First-principles data

With r2SCAN, we obtain for the (100) face of B₂O₃ in Pbcn, #60 a surface energy per unit area of 0.76 J/m². In experiments on B2O3 (phase not stated), the mean surface energy is 0.096 J/m² (solid).
Calculations on the (40-1) surface of Fe3Rh4 in C2/m with r2SCAN yield a surface energy per unit area of 2.14 J/m².
With r2SCAN, we obtain for the (001) face of Pt₈ReO₄(PO₄)(SO₄)₆ in P2, #3 (remark: may be polar) a surface energy per unit area of 0.51 J/m².
Calculations on the (101) face of NbMn₂ in I4/mmm, #139 with r2SCAN+rVV10 yield a surface energy per unit area of 2.40 J/m².
With r2SCAN, we obtain for the (110) face of NaCaBi in P4/nmm, #129 (remark: may be polar) a surface energy per unit area of 0.62 J/m².
With r2SCAN, we obtain for the (012) face of Ca₂Fe₃RuGe₄ in P1, #1 a surface energy per unit area of 1.23 J/m².
With r2SCAN, we obtain for the (213̄1) face of Ba₆MgF₁₄ in R3̄, #148 a surface energy per unit area of 0.30 J/m².
Calculations on the (210) surface of B20 CoSi in P213 (no spin) with r2SCAN yield a surface energy per unit area of 2.25 J/m².
With r2SCAN, we obtain for the (210) face of Zr₃NbNi₂ in Fd3̄m, #227 (spin polarisation off) a surface energy per unit area of 2.14 J/m².
Calculations on the (011) face of Sr₄Ca₄Ti₃Ge₅O₂₄ in P1, #1 with r2SCAN yield a surface energy per unit area of 1.35 J/m².
With r2SCAN, we obtain for the (101̄0) face of ScCr₆IrTe₁₂ in P3̄1m, #162 a surface energy per unit area of 0.55 J/m².
Calculations on the (201) face of Nb₁₅Al₃Sn₂ in P4₂/m, #84 with r2SCAN yield a surface energy per unit area of 2.21 J/m².
Calculations on the (01-12) surface of BaCd2(AsO4)2 in R-3 with r2SCAN yield a surface energy per unit area of 0.62 J/m².
Calculations on the (015) face of MnTh₂N₃ in Immm, #71 with r2SCAN yield a surface energy per unit area of 1.43 J/m².
With r2SCAN, we obtain for the (110) face of B20 MnGe a surface energy per unit area of 0.87 J/m².
With r2SCAN, we obtain for the (210) face of TiMoFe₄ in F4̄3m, #216 a surface energy per unit area of 2.71 J/m².
Calculations on the (101̄0) face of CdTe in R3̄, #148 with r2SCAN+rVV10 yield a surface energy per unit area of 0.22 J/m².
Calculations on the (011) face of Mg₂TiNbO₅N in P1, #1 with r2SCAN yield a surface energy per unit area of 1.37 J/m².
Calculations on the (310) face of YMn₄C₄ in I4/m, #87 with r2SCAN yield a surface energy per unit area of 1.99 J/m².
With r2SCAN, we obtain for the (31̄2̄1) face of Fe₄Ge₃Si in R3, #146 a surface energy per unit area of 1.31 J/m².
Calculations on the (01-18) surface of NaBi2InSe4 in R-3m with r2SCAN+rVV10 yield a surface energy per unit area of 0.35 J/m².
Calculations on the (011) surface of Li2Mn2GaTe5 in C2 with r2SCAN yield a surface energy per unit area of 0.33 J/m².
Calculations on the (001) face of Cu₂MgSnS₄ in I4̄2m, #121 with r2SCAN+rVV10 (remark: may be polar) yield a surface energy per unit area of 1.25 J/m².
With r2SCAN, we obtain for the (111) face of Hg₂SiSF₆ in Fd3̄m, #227 (remark: perhaps lowered by a distortion) a surface energy per unit area of 0.14 J/m².
Calculations on the (010) face of CoNi in Pnma, #62 with PBEsol yield a surface energy per unit area of 2.45 J/m².
With r2SCAN, we obtain for the (022̄1) face of Na₃VO₄·3H₂O in R3, #146 (remark: may be polar) a surface energy per unit area of 0.65 J/m².
Calculations on the (100) surface of V2SiS4 in Fd-3m with r2SCAN yield a surface energy per unit area of 0.76 J/m².
With r2SCAN, we obtain for the (201) face of Rh₃O₄F in Cm, #8 (remark: may be polar) a surface energy per unit area of 0.86 J/m².
With r2SCAN, we obtain for the (112) face of MnFeB in Ima2, #46 a surface energy per unit area of 2.44 J/m².
With r2SCAN, we obtain for the (110) face of Co₃NiAlSi₃ in P1, #1 (spin polarisation off) a surface energy per unit area of 2.22 J/m².
Calculations on the (103) surface of Tl9BiTe6 in I4/m with r2SCAN+rVV10 yield a surface energy per unit area of 0.36 J/m².
With r2SCAN, we obtain for the (131) face of B₄C in Cmc2₁, #36 (remark: may be polar) a surface energy per unit area of 3.46 J/m².